Simulation summary

When the band of the rock of CH3 bonded to Si (mixed with the bend of OH bonded to two Al; the highest in wavenumber of 3 such; 3 modes per cell) at the reacting site after the step O-H* + SiMe3Cl → O-SiMe3* + HCl on hydroxylated α-Al2O3(0001) surface with 15.3 bridging OH groups per nm² (1.4 nm² cell) is calculated with r2SCAN+rVV10 (remark: the product may have lower forms), the share of the named motion in the band is 56 %. We ran r2SCAN+rVV10 on the band of the skeletal bend at N bonded to two C and Hf (mixed with the skeletal bend at Hf bonded to three N and Si; 3 modes per cell) at the reacting site after the step Si-H* + Hf(NEtMe)4 → Si-Hf(NEtMe)3* + HNEtMe on Si(111) with each topmost Si atom capped by a single H (1.2 nm² cell) (remark: the product may have lower forms) and found that its share of the named motion in the band is 46 %. When the band of the bend of OH bonded to Si (mixed with the rock of CH3 bonded to N; the higher in wavenumber of 2 such; 2 modes per cell) at the reacting site before the step O-H* + O-Hf(C5H5)(NMe2)2* → (O)2Hf(C5H5)(NMe2)* + HNMe2 (earlier: HfCp(NMe2)3 binds at O-H and loses NMe2 as HNMe2) on amorphous SiO2 with 4.1 OH/nm² (1.5 nm² cell) is calculated with r2SCAN+rVV10 (remark: one small patch, and a learned potential made the glass), the share of the named motion in the band is 51 %. When the band of the skeletal bend at C bonded to Mo and O (mixed with the skeletal bend at Mo bonded to five C and O; skeletal bend at O bonded to C and Hf; the 3rd highest in wavenumber of 3 such; 4 modes per cell) at the reacting site after the step Mo(CO)6 → Mo(CO)5* + CO on hydroxylated (-111) surface of monoclinic HfO2 with 2.3 terminal OH/nm² and 2.3 bridging OH/nm² (1.3 nm² cell) is calculated with r2SCAN+rVV10 (remark: the product may have lower forms), the share of the named motion in the band is 34 %. When the band of the bend of NH bonded to Al and Hf (mixed with the rock of NH2 bonded to Al; the lower in wavenumber of 2 such; one mode per cell) at the reacting site after the step N-H* + Hf(NMe2)4 → N-Hf(NMe2)3* + HNMe2 on AlN(10-10), with one NH2 on each top Al and one H on each top N (0.9 nm² cell) is calculated with r2SCAN+rVV10 (remark: noisy force constants; the product may have lower forms), the share of the named motion in the band is 40 %. We ran r2SCAN+rVV10 on the band of the bend of NH bonded to two Si (the lower in wavenumber of 2 such; 2 modes per cell) at the reacting site before the step N-H* + MoCl5 → N-MoCl4* + HCl on β-Si3N4(0001) covered with NH2 (6.0 nm⁻²) and NH (6.0 nm⁻²) (1.5 nm² cell) and found that its share of the named motion in the band is 76 %.